DFT results

Calculations on PbLa2S4(100) surface (space group I-42d, #122) with r²SCAN (remark: on (100), nearest to Pb and S) yield an Ea(H2(g) dissociative adsorption, r2SCAN) of 1.22 eV, a H2 dissociation barrier relative to the adsorbed molecule at the r2SCAN level of 1.33 eV, a r2SCAN transition-state energy for H2 dissociation of 1.22 eV and an adsorption energy ΔE_ads of H2 dissociated into neighboring fragments, calculated with r2SCAN of 0.76 eV.

Calculations on Pd3As(110) surface (space group I-4, #82) with r²SCAN (remark: on (110), next to Pd) yield an Ea(H2(g) dissociative adsorption, r2SCAN) of 0.02 eV, a H2 dissociation barrier relative to the adsorbed molecule at the r2SCAN level of 0.23 eV, a r2SCAN transition-state energy for H2 dissociation of 0.02 eV and an adsorption energy ΔE_ads of H2 dissociated into neighboring fragments, calculated with r2SCAN of -0.39 eV.

Calculations on Rh2Pd6ZnIn7(110) surface (space group P4/mmm, #123) with r²SCAN (remark: on (110), nearest to Rh) yield an Ea(H2(g) dissociative adsorption, r2SCAN) of 0.05 eV.

With r²SCAN, we obtain for BiCuS(201) surface (space group Pnma, #62) (remark: on (201), next to Bi and S) an Ea(H2(g) dissociative adsorption, r2SCAN) of 0.99 eV, a r2SCAN transition-state energy for H2 dissociation of 0.99 eV and an adsorption energy ΔE_ads of H2 dissociated into neighboring fragments, calculated with r2SCAN of 0.69 eV.

With the study of a molecule's splitting in DFT (r²SCAN, on a path from the gas that only a learned potential relaxed), we obtain for Sr4WO7(001) surface (space group P21, #4) (remark: on (001)) an Ea(H2(g) dissociative adsorption, r2SCAN) of 0 eV.

With r²SCAN, we obtain for Hf8Cu5Pb2(010) surface (space group Cmmm, #65) (remark: on (010), next to Pb) an Ea(H2(g) dissociative adsorption, r2SCAN) of 1.69 eV, a r2SCAN transition-state energy for H2 dissociation of 1.69 eV and an adsorption energy ΔE_ads of H2 dissociated into neighboring fragments, calculated with r2SCAN of 1.38 eV.

With r²SCAN, we obtain for HfRu2Si2(001) surface (space group I4/mmm, #139) (remark: on (001), with the saddle 0.07 eV below the gas) an Ea(H2(g) dissociative adsorption, r2SCAN) of 0 eV.

Calculations on Sc5Ge2S3(110) surface (space group I4/mmm, #139) with r²SCAN (remark: on (110), next to Ge and Sc) yield an Ea(H2(g) dissociative adsorption, r2SCAN) of 0.49 eV, a H2 dissociation barrier relative to the adsorbed molecule at the r2SCAN level of 0.72 eV, a r2SCAN transition-state energy for H2 dissociation of 0.49 eV and an adsorption energy ΔE_ads of H2 dissociated into neighboring fragments, calculated with r2SCAN of 0.43 eV.

Calculations on the (131) surface of YNiGe2 (space group Cmcm) with r²SCAN (remark: on (131), with the saddle 0.14 eV below the gas) yield an Ea(H2(g) dissociative adsorption, r2SCAN) of 0 eV.

Calculations on Hf4TlGaPbN2(0001) surface (space group P3m1, #156) with the study of a molecule's splitting in DFT (r²SCAN, on a path from the gas that only a learned potential relaxed) (remark: on the Hf side of (0001)) yield an Ea(H2(g) dissociative adsorption, r2SCAN) of 0 eV.

Calculations on the (010) surface of HfZrPd2Au4 (space group P2/c) with r²SCAN (remark: on (010), nearest to Zr) yield an Ea(H2(g) dissociative adsorption, r2SCAN) of 0.08 eV, a H2 dissociation barrier relative to the adsorbed molecule at the r2SCAN level of 0.41 eV and a r2SCAN transition-state energy for H2 dissociation of 0.08 eV.

With r²SCAN, we obtain for MgZn2N2(0001) surface (space group P-3m1, #164) (remark: on (0001), next to N and Zn) an Ea(H2(g) dissociative adsorption, r2SCAN) of 0.72 eV, an adsorption energy ΔE_ads of H2 dissociated into neighboring fragments, calculated with r2SCAN of -0.35 eV and a r2SCAN transition-state energy for H2 dissociation of 0.72 eV.

Calculations on InGe6Se8(0001) surface (space group R-3, #148) with r²SCAN (remark: on (0001), next to Ge and Se) yield an Ea(H2(g) dissociative adsorption, r2SCAN) of 0.87 eV and a r2SCAN transition-state energy for H2 dissociation of 0.87 eV.

With r²SCAN, we obtain for the (01-12) facet of eskolaite (Cr2O3) (remark: on (01−12), nearest to Cr and O) an Ea(H2(g) dissociative adsorption, r2SCAN) of 0.25 eV, a H2 dissociation barrier relative to the adsorbed molecule at the r2SCAN level of 0.53 eV, a r2SCAN transition-state energy for H2 dissociation of 0.25 eV and an adsorption energy ΔE_ads of H2 dissociated into neighboring fragments, calculated with r2SCAN of -0.20 eV.

Calculations on La3AlO(100) surface (space group Pm-3m, #221) with the study of a molecule's splitting in DFT (r²SCAN, on a path from the gas that only a learned potential relaxed) (remark: on the La2O side of (100)) yield an Ea(H2(g) dissociative adsorption, r2SCAN) of 0 eV.

With r²SCAN, we obtain for MgTiN2(010) surface (space group Pmc21, #26) (remark: on (010), next to Mg and N) an Ea(H2(g) dissociative adsorption, r2SCAN) of 0.37 eV, a H2 dissociation barrier relative to the adsorbed molecule at the r2SCAN level of 0.47 eV, a r2SCAN transition-state energy for H2 dissociation of 0.37 eV and an adsorption energy ΔE_ads of H2 dissociated into neighboring fragments, calculated with r2SCAN of -0.11 eV.

Calculations on the (001) surface of YbPtInGa (space group Pnma) with r²SCAN (remark: on (001), next to Ga and Yb) yield an Ea(H2(g) dissociative adsorption, r2SCAN) of 0.04 eV, a H2 dissociation barrier relative to the adsorbed molecule at the r2SCAN level of 0.18 eV and a r2SCAN transition-state energy for H2 dissociation of 0.04 eV.

Calculations on La2MnHfO6(010) surface (space group P21/c, #14) with r²SCAN (remark: on (010), next to La and O) yield an Ea(H2(g) dissociative adsorption, r2SCAN) of 0.38 eV and a r2SCAN transition-state energy for H2 dissociation of 0.38 eV.

With r²SCAN, we obtain for InSbS4(001) surface (space group P2/m, #10) (remark: on (001), next to S) an Ea(H2(g) dissociative adsorption, r2SCAN) of 1.15 eV, an adsorption energy ΔE_ads of H2 dissociated into neighboring fragments, calculated with r2SCAN of 0.04 eV and a r2SCAN transition-state energy for H2 dissociation of 1.15 eV.

Calculations on the (110) surface of CuBS2 (space group I-42d) with r²SCAN (remark: on (110), next to B and S) yield an Ea(H2(g) dissociative adsorption, r2SCAN) of 1.2 eV, a r2SCAN transition-state energy for H2 dissociation of 1.20 eV and an adsorption energy ΔE_ads of H2 dissociated into neighboring fragments, calculated with r2SCAN of -0.20 eV.

With r²SCAN, we obtain for Y9RhTe8(2-1-16) surface (space group R-3, #148) (remark: on (2−1−16), with the saddle 0.08 eV below the gas) an Ea(H2(g) dissociative adsorption, r2SCAN) of 0 eV.

With the study of a molecule's splitting in DFT (r²SCAN, on a path from the gas that only a learned potential relaxed), we obtain for NaYSnO4(112) surface (space group Pnma, #62) (remark: on (112)) an Ea(H2(g) dissociative adsorption, r2SCAN) of 0 eV.

Calculations on Ti2GeSe(001) surface (space group Pmma, #51) with r²SCAN (remark: on the Ge side of (001), with the saddle 0.05 eV below the gas) yield an Ea(H2(g) dissociative adsorption, r2SCAN) of 0 eV.

With r²SCAN, we obtain for the (201) surface of Li2MgO2 (space group Pmma) (remark: on (201), nearest to Li and O) an Ea(H2(g) dissociative adsorption, r2SCAN) of 0.08 eV, a H2 dissociation barrier relative to the adsorbed molecule at the r2SCAN level of 0.16 eV and a r2SCAN transition-state energy for H2 dissociation of 0.08 eV.

Calculations on Ni2Cu2Zn3Sn(110) surface (space group I-42d, #122) with r²SCAN (remark: on (110), nearest to Ni) yield an Ea(H2(g) dissociative adsorption, r2SCAN) of 0.09 eV.

With r²SCAN, we obtain for Ca7Nb2O12(01-12) surface (space group R32, #155) (remark: on (01−12), with the saddle 0.11 eV below the gas) an Ea(H2(g) dissociative adsorption, r2SCAN) of 0 eV.

Calculations on Os3Ge4As3(211) surface (space group Im-3m, #229) with the study of a molecule's splitting in DFT (r²SCAN, on a path from the gas that only a learned potential relaxed) (remark: on (211)) yield an Ea(H2(g) dissociative adsorption, r2SCAN) of 0 eV.

Calculations on Ba3NiC6(0001) surface (space group P63/m, #176) with r²SCAN (remark: on (0001), next to Ba and C) yield an Ea(H2(g) dissociative adsorption, r2SCAN) of 0.17 eV, a H2 dissociation barrier relative to the adsorbed molecule at the r2SCAN level of 0.24 eV, a r2SCAN transition-state energy for H2 dissociation of 0.17 eV and an adsorption energy ΔE_ads of H2 dissociated into neighboring fragments, calculated with r2SCAN of -0.30 eV.

With r²SCAN, we obtain for LiMgNiSb(110) surface (space group F-43m, #216) (remark: on (110), nearest to Ni) an Ea(H2(g) dissociative adsorption, r2SCAN) of 0.13 eV.

Calculations on the (001) surface of Cs3InO3 (space group Cmce) with r²SCAN (remark: on (001), with the saddle 0.10 eV below the gas) yield an Ea(H2(g) dissociative adsorption, r2SCAN) of 0 eV.